Calculated properties

polar orthorhombic (Pca21) Hf0.5Zr0.5O2 with Sc on 3.12% of the cation sites and H on 1.56% of the anion sites, fully relaxed at zero stress, one Zr16Hf15ScO63H special quasirandom structure, uniform switching path that exchanges the polar and spacer layers | r²SCAN (remark: not checked against measurements; another path to the same state is lower) | ΔE_sw (switching barrier) 74.7 meV per formula unit
wurtzite Al0.75Sc0.25N co-doped with Zn (4.17% of cation sites) and Zr (4.17% of cation sites), stress-free, single Al32Sc12Zr2Zn2N48 special quasirandom structure, lowest-barrier path found without constraints for polarization reversal in 48 formula units | HSE06 on r2SCAN+rVV10 geometries (remark: not checked against measurements) | ΔE_sw (switching barrier) 64.2 meV per formula unit
wurtzite Al0.67Sc0.33N with Ca on 8.33% of the cation sites and Ti on 8.33% of the cation sites, stress-free, one quasi-random Al24Sc16Ti4Ca4N48 cell, uniform polarization reversal through the layered hexagonal structure | r²SCAN (remark: not checked against measurements) | ΔE_sw (switching barrier) 67.8 meV per formula unit | reaction energy of polarization switching, E_final − E_initial, without dopant rearrangement 20.6 meV per formula unit | P_s = ΔP/2 along the c axis 99.2 μC/cm2
polar orthorhombic Hf0.5Zr0.5O2 (No. 29) with 3.12% of the anions replaced by N and 1.56% of the O sites vacant to balance charge, (111) film, 0% biaxial strain, Hf16Zr16O61N2 SQS cell, homogeneous polarization switching via the tetragonal phase | r2SCAN+rVV10 (remark: not checked against measurements) | ΔE_sw (switching barrier) 49.9 meV per formula unit | reaction energy of polarization switching, E_final − E_initial, without dopant rearrangement 12.2 meV per formula unit | P_s = ΔP/2 along the c axis 49.4 μC/cm2 | out-of-plane spontaneous polarization 28.8 μC/cm2
wurtzite AlN co-doped with Ca (16.7% of cation sites) and Hf (16.7% of cation sites), (0001) layer under equibiaxial strain of -1%, one Al32Ca8Hf8N48 special quasi-random cell, domain-wall-free polarity inversion through the h-BN-like layered structure | r2SCAN+rVV10 (remark: not checked against measurements) | ΔE_sw (switching barrier) 377.4 meV per formula unit | reaction energy of polarization switching, E_final − E_initial, without dopant rearrangement -15.6 meV per formula unit | P_s = ΔP/2 along the c axis 118.0 μC/cm2
wurtzite-structure AlN with 6.25% anion-site occupancy by oxygen and 2.08% charge-compensating metal-site vacancies, (0001) film at +3% biaxial strain, Al47N45O3 cell, lowest unconstrained path found for polarization reversal in 48 formula units | GGA-PBEsol (remark: not checked against measurements) | ΔE_sw (switching barrier) 67.7 meV per formula unit
beryllium-doped ZrO2 in the polar Pca2_1 phase, Be on 3.12% of cation sites with compensating V_O on 1.56% of O sites, uniform switching with polar-spacer interchange, (001) film, ε_biax = -2%, one quasirandom Zr31BeO63 cell | r²SCAN (remark: not checked against measurements) | ΔE_sw (switching barrier) 24.3 meV per formula unit | reaction energy of polarization switching, E_final − E_initial, without dopant rearrangement -12.1 meV per formula unit | P_s = ΔP/2 along the c axis 50.4 μC/cm2
Pca2₁ Hf0.5Zr0.5O2 with Ge on 3.12% and Ce on 3.12% of the cation sites, stress-free, single Hf15Zr15GeCeO64 special quasirandom structure, lowest-barrier path found without constraints for polarization reversal in 32 formula units | GGA-PBEsol (remark: not checked against measurements) | ΔE_sw (switching barrier) 29.4 meV per formula unit
polar orthorhombic (Pca21) Hf0.5Zr0.5O2, (101) film at -2% biaxial strain, one quasi-random Hf16Zr16O64 cell, lowest unconstrained path found for polarization reversal in 32 formula units | GGA-PBEsol (remark: not checked against measurements) | ΔE_sw (switching barrier) 29.5 meV per formula unit
tin-doped HfO2 in the polar Pca2_1 phase, Sn on 6.25% of cation sites, uniform cation-plane-crossing switching path through Pbcm (oxygen crosses), (001) film, ε_biax = +2%, one quasirandom Hf30Sn2O64 cell | LDA (remark: not checked against measurements) | ΔE_sw (switching barrier) 160.3 meV per formula unit | reaction energy of polarization switching, E_final − E_initial, without dopant rearrangement 0.2 meV per formula unit | P_s = ΔP/2 along the c axis 71.0 μC/cm2
polar orthorhombic (Pca21) HfO2 with Y on 12.5% of the cation sites and compensating vacancies on 3.12% of the O sites, (111) film at 0% biaxial strain, one quasi-random Hf28Y4O62 cell, uniform polarization reversal through the tetragonal structure | GGA-PBEsol (remark: not checked against measurements; the tetragonal structure is distorted) | ΔE_sw (switching barrier) 37.3 meV per formula unit | reaction energy of polarization switching, E_final − E_initial, without dopant rearrangement 32.8 meV per formula unit | P_s = ΔP/2 along the c axis 38.0 μC/cm2
polar orthorhombic (Pca21) HfO2 with Ca on 3.12% of the cation sites and Ta on 6.25% of the cation sites, stress-free, one quasi-random Hf29Ta2CaO64 cell, uniform polarization reversal with oxygen crossing the cation planes, through Pbcm | GGA-PBEsol (remark: not checked against measurements) | ΔE_sw (switching barrier) 163.7 meV per formula unit | reaction energy of polarization switching, E_final − E_initial, without dopant rearrangement -0.1 meV per formula unit | P_s = ΔP/2 along the c axis 67.7 μC/cm2
Pca2₁ ZrO2 with Y on 9.38% and V on 9.38% of the cation sites, fully relaxed at zero stress, one Zr26Y3V3O64 special quasirandom structure, uniform switching path that exchanges the polar and spacer layers | r²SCAN (remark: not checked against measurements; the polar phase is strongly distorted) | ΔE_sw (switching barrier) 20.1 meV per formula unit | reaction energy of polarization switching, E_final − E_initial, without dopant rearrangement 12.1 meV per formula unit | P_s = ΔP/2 along the c axis 35.1 μC/cm2
strontium-doped Hf0.75Zr0.25O2 in the polar Pca2_1 phase, Sr on 3.12% of cation sites with compensating V_O on 1.56% of O sites, stress-free, single Hf23Zr8SrO63 special quasirandom structure, lowest-barrier path found without constraints for polarization reversal in 32 formula units | LDA (remark: not checked against measurements) | ΔE_sw (switching barrier) 50.9 meV per formula unit
polar orthorhombic (Pca21) Hf0.5Zr0.5O2 with Ca on 6.25% of the cation sites and Ta on 12.5% of the cation sites, stress-free, one quasi-random Hf13Zr13Ta4Ca2O64 cell, uniform polarization reversal through the tetragonal structure | r2SCAN+rVV10 (remark: not checked against measurements; the tetragonal structure is distorted) | ΔE_sw (switching barrier) 52.5 meV per formula unit | reaction energy of polarization switching, E_final − E_initial, without dopant rearrangement -14.8 meV per formula unit | P_s = ΔP/2 along the c axis 53.0 μC/cm2
beryllium-doped Hf0.5Zr0.5O2 in the polar Pca2_1 phase, Be on 3.12% of cation sites with compensating V_O on 1.56% of O sites, uniform cation-plane-crossing switching path through Pbcm (oxygen crosses), (001) film, ε_biax = 0%, one quasirandom Zr16Hf15BeO63 cell | GGA-PBEsol (remark: not checked against measurements) | ΔE_sw (switching barrier) 147.2 meV per formula unit | reaction energy of polarization switching, E_final − E_initial, without dopant rearrangement 0.8 meV per formula unit | P_s = ΔP/2 along the c axis 71.0 μC/cm2